DFT results

| Crystal | Case | Method | Remark | Change in the electron optical mass on including SOC (rigid bands of the undoped host filled with as many electrons) [%] |
|---|---|---|---|---|
| substitutionally In-doped w-CdS (P6_3mc), In on 6.25% of the Cd sites, 1.2×10²¹ cm⁻³ | periodic dopants (q = 0), undoped r2SCAN+rVV10 cell | r2SCAN | the same calculation in HSE06 missed its lab check | 0.0 |